First-principles data

Crystal; Space group; Method; N(E) within ~0.2 eV of E_F [states/eV per atom]
tetragonal Ta2Ru3Al; P4/mmm; rev-vdW-DF2; 0.824